Computed values

According to r2SCAN, an O atom (neighbours Ga at 2.03 Å (which has 5 O), Zn at 2.06 Å (4 O), In at 2.09 Å (5 O), In at 2.32 Å (6 O); 2.78 Å from the defect) at an O vacancy holding one H (charge +1; as H on metal; the missing O was bonded to 1 In, 1 Ga and 2 Zn; nearest metals Ga at 1.9 Å, In at 2.3 Å, Zn at 2.6 Å, Zn at 3.1 Å and In at 3.6 Å) in non-crystalline InGaZnO4 (remark: such values missed their lab check; a learned potential made the glass; includes a lasting rearrangement of the glass) has a NQCC C_Q for ¹⁷O of -2.35 MHz and an asymmetry parameter of the nuclear quadrupole interaction of 0.57.